DFT results

Ba3Hf2O7 in I4/mmm, point defect V_O, Wyckoff site 2b, x = 0, y = 0, z = 0.5
functional: r2SCAN with HSE06 band edges
remark: further charges may be stable
number of unpaired electrons (q = +2): 0.00
number of unpaired electrons (q = +1): 1
number of unpaired electrons (q = 0): 0.00

2H-WSe2, Cl_Se-Re_W associate
functional: HSE
remark: shallow levels aren't counted
maximum stable charge: 2 e
lowest stable charge state: 0 e

Ag2ZnI4(1 1 0) surface in Pmn2_1, terminated by I over AgI, from the bulk band edges
functional: r2SCAN+rVV10
EA: 3.61 eV

low quartz (SiO2), V_O-V_O associate
functional: HSE
remark: shallow levels aren't counted
lowest stable charge state: -1 e

Ba14Cu2In4N7(0 0 1) surface in P2/m, terminated by 2 In over In
functional: r2SCAN+rVV10
WF: 3.03 eV

rhombohedral LaAlO3, migration of the S_O–V_O pair, charge state +2
functional: HSE
migration barrier for 3D percolation: 1.13 eV
maximum saddle-point energy of jumps in which the solute moves: 1.13 eV

monoclinic HfO2 in P21/c, N on O's site next to Y on Hf's site
functional: PBE0
remark: the host may rearrange around N_O–Y_Hf(+1)
metastable (1+/0) level relative to the valence band maximum: 2.46 eV

orthorhombic CaZrO3, point defect La_Ca, in the growth regime where the defect forms most readily
functional: r2SCAN with HSE06 band edges
remark: further charges may be stable
defect formation energy with EF halfway between the VBM and CBM: -1.78 eV